Simulation summary

| Crystal | System | Functional | Heat of solution of Pt on Si's site [eV] | Heat of solution of Pt on Si's site at saturation [eV] | Change of volume by one atom of Pt on Si's site [Å³] | Binding energy of Pt on Si's site with a vacancy [eV] |
|---|---|---|---|---|---|---|
| FeB-type HfSi | single platinum impurity atom | r2SCAN meta-GGA | -1.21 | 0.56 | 7.3 | -0.40 |